Within r²SCAN+rVV10, PbSn3O8(110) (C2/c) is found to have an IE (semilocal DFT) of 7.67 eV and a semi-local DFT electron affinity (EA) of 6.47 eV.
BaSrNF(11-20) (R3m) was studied in r²SCAN+rVV10 (remark: a learned potential puts a cut that couldn't be used 0.28 J/m² lower), where its IE (semilocal DFT) equals 2.32 eV and its semi-local DFT electron affinity (EA) equals 0.61 eV.